Simulation summary

| Formula | Space group | System | Functional | DFT energy gap at the PBEsol level [eV] |
|---|---|---|---|---|
| Sc₂Rh₅AlB₂ | P4/mbm, No. 127 | compare: elements | PBEsol | 0.00 |